DFT results

formula & case & theory & remark & result \\
\hline
SiHOC(CF3)(CHC(CF3)(O)) on Cu(111) & - & rev-vdW-DF2 & - & total net Bader charge summed over the adsorbate atoms -0.69 e; work function change upon adsorption at one adsorbate per 1.41 nm² 0.29 eV; highest adsorbate normal-mode frequency (harmonic approximation) 3078 cm^-1 \\
tricarbonyl(1,3-cyclohexadiene)ruthenium adsorbed on amorphous Al2O3 with 7.2 OH per nm² & coverage 0.90 per nm², intact & r2SCAN+rVV10 & one small patch, and a learned potential made the glass; the surface is metastable, as it has a lower form & q_ads (Bader, net) -0.02 e; shift in the local vacuum level above the surface upon adsorption -0.46 eV \\
Ru(CO)2 on N/Ru(0001) at an N precoverage of 3.9 atoms/nm² & cell cross-section 1.02 nm^2 & rev-vdW-DF2 & the search may have missed a lower arrangement of the layer & total net Bader charge summed over the adsorbate atoms 0.21 e; adsorbate-induced work function change 0.00 eV; highest adsorbate normal-mode frequency (harmonic approximation) 1990 cm^-1 \\
SiH2I2 adsorbed on amorphous SiO2 with 4.1 OH per nm² & coverage 0.69 per nm², intact & r2SCAN+rVV10 & one small patch, and a learned potential made the glass; the surface is metastable, as it has a lower form & q_ads (Bader, net) 0.09 e; shift in the local vacuum level above the surface upon adsorption 0.07 eV \\
TaBr2(ads) on nitrogen-terminated ε-TaN(10-11) & - & rev-vdW-DF2 & - & total net Bader charge summed over the adsorbate atoms 0.41 e; work function change upon adsorption at one adsorbate per 1.12 nm² 0.48 eV; highest adsorbate normal-mode frequency (harmonic approximation) 244 cm^-1 \\
Al(N(CH3)2)3Br* on Al-terminated Al3Ta(110) & - & rev-vdW-DF2 & - & total net Bader charge summed over the adsorbate atoms -1.18 e; work function change upon adsorption at one adsorbate per 1.86 nm² -0.13 eV; highest adsorbate normal-mode frequency (harmonic approximation) 3068 cm^-1 \\
Ru(CH3C(CH2)CH3)Cl3/RuAl(100) (Al-terminated) & - & rev-vdW-DF2 & - & total net Bader charge summed over the adsorbate atoms -2.61 e; work function change upon adsorption at one adsorbate per 1.07 nm² 0.98 eV; highest adsorbate normal-mode frequency (harmonic approximation) 3068 cm^-1 \\
adsorbed F atom on B-precovered Mo(321), B precoverage 23.4 × 10¹⁴ cm⁻² & cell cross-section 1.11 nm^2 & rev-vdW-DF2 & the surface itself rearranges; the layer rearranges into a lower form than its reference & total net Bader charge summed over the adsorbate atoms -0.83 e; adsorbate-induced work function change 0.23 eV; highest adsorbate normal-mode frequency (harmonic approximation) 742 cm^-1 \\
aniline adsorbed on bare Si(100), with buckled dimers (p(2×2)) & non-dissociative adsorption, θ = 0.85 nm⁻² & r2SCAN+rVV10 & - & q_ads (Bader, net) -1.24 e; shift in the local vacuum level above the surface upon adsorption -1.13 eV \\
IrF on B/Ir(211) at an B precoverage of 16.4 atoms/nm² & cell cross-section 1.09 nm^2 & rev-vdW-DF2 & - & total net Bader charge summed over the adsorbate atoms -0.49 e; adsorbate-induced work function change 0.21 eV; highest adsorbate normal-mode frequency (harmonic approximation) 598 cm^-1 \\
SiHCl2 on Si-terminated CoSi2(111) with 16.1 preadsorbed Si atoms per nm² & cell cross-section 1.12 nm^2 & rev-vdW-DF2 & - & total net Bader charge summed over the adsorbate atoms -0.07 e; adsorbate-induced work function change 0.03 eV; highest adsorbate normal-mode frequency (harmonic approximation) 2158 cm^-1 \\
SiICH3 adsorbed on C54-TiSi2(111) with Si termination & - & rev-vdW-DF2 & - & total net Bader charge summed over the adsorbate atoms -0.16 e; work function change upon adsorption at one adsorbate per 1.36 nm² -0.05 eV; highest adsorbate normal-mode frequency (harmonic approximation) 3023 cm^-1 \\
HI on an initially clean (100) surface of TiN & non-dissociative adsorption, θ = 0.86 nm⁻² & r2SCAN+rVV10 & the program warned about an electronic state; at best metastable, as a reacted form is lower in r2SCAN+rVV10 & q_ads (Bader, net) -0.04 e; work function shift upon adsorption -0.12 eV \\
CCHCHCHCC on Rh(111) & - & rev-vdW-DF2 & - & total net Bader charge summed over the adsorbate atoms -0.59 e; work function change upon adsorption at one adsorbate per 1.01 nm² -0.75 eV; highest adsorbate normal-mode frequency (harmonic approximation) 3091 cm^-1 \\
H2S on fluorinated monoclinic HfO2(001) with F_br at 7.6 nm⁻² & non-dissociative adsorption, θ = 0.95 nm⁻² & r2SCAN+rVV10 & one of several forms of this termination; the surface is metastable, as it has a lower form & q_ads (Bader, net) 0.10 e; shift in the local vacuum level above the surface upon adsorption -0.36 eV \\
OH* on rutile TiO2(110) chlorinated with 2.6 on-top and 2.6 bridging Cl per nm² & non-dissociative adsorption, θ = 0.87 nm⁻² & r2SCAN+rVV10 & a bond of the surface opens & q_ads (Bader, net) -0.59 e; shift in the local vacuum level above the surface upon adsorption -0.14 eV; modulus of the adsorbate's Hirshfeld-projected spin magnetic moment 0.00 μ_B \\
iPrOH adsorbed on bare W(110) & non-dissociative adsorption, θ = 0.88 nm⁻² & r2SCAN+rVV10 & - & q_ads (Bader, net) 0.00 e; work function shift upon adsorption -1.10 eV \\